DFT results

Calculations on YSc4GaN6 (C2) with MACE-MPA-0 (machine-learned potential) yield a formation energy from the elements of -1.5 eV per atom.
With GGA-PBE, we obtain for a (11-20)-oriented surface of TiNbC2 (R-3m) (9.3 Å thin film) (remark: doubtful: it includes the strain energy of another functional's geometry) a γ_surf of 3.4 J/m^2.
Calculations on a (10-10)-oriented surface of PbSn2SSe2 (P-3m1) (7.3 Å thin film) with PET-OMat-S (machine-learned potential) yield a γ_surf of 0.3 J/m^2.
Calculations on HfCoNiSi2 (I-4m2) with r2SCAN meta-GGA yield a lattice parameter a of 3.688 Å, a unit cell dimension c of 9.674 Å, a density of 8.892 g/cm³, a mean nearest-neighbour distance of 2.361 Å and a smallest interatomic separation of 2.239 Å.
With DFT-LDA, we obtain for a 2D sheet of SnCuO2 (P4mm) (3-layer stack) (remark: doubtful) a workfunction of 4.9 eV.
Calculations on 211 MAX phase Nb2AlC with GGA-PBE yield a near-Fermi-level density of states (DOS, window half-width ≈ 0.4 eV) of 0.381 states/eV per atom.
With GGA-PBE, we obtain for Pb2Ge2TeSe3 (Cm) a mean atomic volume of 30 Å^3/atom.
With GGA-PBE, we obtain for MgZr3Si4 (Imm2) a lattice parameter a of 3.848 Å, a cell parameter along the b axis of 7.513 Å, a unit cell dimension c of 9.875 Å, a density of 4.773 g/cm³, a mean nearest-neighbour distance of 2.580 Å and a mean Mg–neighbor distance (7 nearest neighbors) of 2.845 Å.
Calculations on a neutral In-on-Sb antisite in InAlSbBi (R3m) (28-atom cell) with GGA-PBE yield a mean outward NN displacement Δr around the defect of -0.014 Å and a max. displacement of host atoms of 0.121 Å.
With vdW-DF2, we obtain for a (100)-oriented surface of orthorhombic Ni3Sb (8.6 Å thin film) a near-Fermi-level density of states (DOS, window half-width ≈ 0.2 eV) of 0.983 states/eV per atom.
Calculations on InAl2As3 (I-4m2) with GGA-PBEsol yield a mean atomic volume of 25 Å^3/atom.
With GGA-PBEsol, we obtain for a (11-20)-oriented surface of CoAgCu (P3m1) (5.3 Å thin film) (remark: not the ground state) a net magnetic moment μ of 0.6 μB/atom.
With WC, we obtain for a 2D sheet of BN (Fmm2) (3-layer stack) an electron affinity of 2.1 eV. Measurements on BN (cubic, F-43m) find an electron affinity of -0.3 eV.
With GGA-PBEsol, we obtain for the (100) surface of LiYAlSi2 (Imm2) (8.1 Å film) (remark: doubtful: it includes the strain energy of another functional's geometry) a γ_surf of 1.1 J/m^2.
Calculations on a 2D sheet of CdMnCl4 with HSE06 hybrid DFT yield a net magnetic moment μ of 0.8 μB/atom.
Calculations on neutral antisite Si on the Ge sublattice in Ge2SiN4 (I-42d) (28-atom supercell, elemental reference states) with PBE+D3(BJ) (remark: doubtful: it includes the strain energy of another functional's geometry) yield a formation enthalpy of -2.4 eV.
Calculations on the (001) surface of rutile SnO2 (P42/mnm) (9.7 Å film) with revPBE+D3(BJ) (remark: doubtful: it includes the strain energy of another functional's geometry) yield a γ_surf of 2.1 J/m^2.
Calculations on a neutral vacancy on the C sublattice in LaNi2B2C (I4/mmm) (30-atom simulation cell) with GGA-PBEsol yield a mean outward NN displacement Δr around the defect of 0.263 Å and a max. displacement of host atoms of 0.263 Å.
With r2SCAN meta-GGA, we obtain for a neutral vacancy on the N sublattice (next to 3 Ge and 1 Mg) in MgGeN2 (R3m) (28-atom supercell, elemental reference states) a formation enthalpy of 3.1 eV.
With GGA-PBEsol, we obtain for a (100)-oriented surface of Li2CrF6 (P42/mnm) (4.6 Å thin film) a workfunction of 7.5 eV.
With GGA-PBE, we obtain for a neutral interstitial O atom in L12 NbRu3 (Pm-3m) (Ru-rich environment, 32 atoms per supercell) a formation enthalpy of -1.2 eV.
With GGA-PBE, we obtain for a (10-10)-oriented surface of ZrRe2 (P63/mmc) (13.7 Å thin film) a workfunction of 3.9 eV.
Calculations on a (100)-oriented surface of SiC (C2/m) (5.0 Å thin film) with r2SCAN meta-GGA yield a γ_surf of 1.9 J/m^2. When SiC (hexagonal, P63mc) is measured, the mean surface energy is 3 J/m².
With WC, we obtain for a (11-20)-oriented surface of 3R-CaSi2 (7.6 Å thin film) (remark: doubtful: it includes the strain energy of another functional's geometry) a γ_surf of 1.2 J/m^2.
With GGA-PBE, we obtain for RhCo3 (P-6m2) a near-Fermi-level density of states (DOS, window half-width ≈ 0.4 eV) of 1.047 states/eV per atom, a spin polarization near the Fermi level of -32.61 % and a maximum spin magnetic moment on a single atom of 1.825 Bohr magnetons.
Calculations on a (11-20)-oriented surface of Cd2Zn2S3Te (P3m1) (10.1 Å thin film) with PBEsol+D3 yield an E_vac − E_VBM of 5.2 eV.
With SCAN, we obtain for S-site Bi in Li2S (Immm) (1-in-8 doping, with +3.6% equibiaxial strain parallel to (110)) (remark: doubtful: it includes the strain energy of another functional's geometry) a substitutional energy of 4.8 eV.
Calculations on ZrOSe (P213) with SevenNet-0 (machine-learned potential) yield a mean atomic volume of 17 Å^3/atom.
Calculations on a neutral vacancy on the Ba sublattice (site 1 of 2) in Ba3HfPb2O9 (P4/mmm) (30-atom simulation cell) with r2SCAN meta-GGA yield a mean outward NN displacement Δr around the defect of 0.103 Å and a max. displacement of host atoms of 0.201 Å.
With GGA-PBEsol, we obtain for a (010)-oriented surface of TiVSi2 (Cmmm) (4.2 Å thin film) a mean nearest-neighbour distance of 2.514 Å, a geometric slab thickness excluding atomic radii of 2.090 Å and a smallest interatomic separation of 2.497 Å.
Calculations on a (111)-oriented surface of antifluorite Li2Se (Fm-3m) (13.7 Å thin film) with PBE0@PBE yield an electron affinity of 0.8 eV.
Calculations on In-site Mg (site 2 of 2) in In2GaAl2N5 (R3m) (substituted fraction x = 1/6) with GGA-PBEsol yield a lattice parameter a of 3.247 Å, a unit cell dimension c of 40.65 Å, an average distance from the dopant site to its 4 nearest neighbors of 2.040 Å and a volume change per atom of -1.652 %.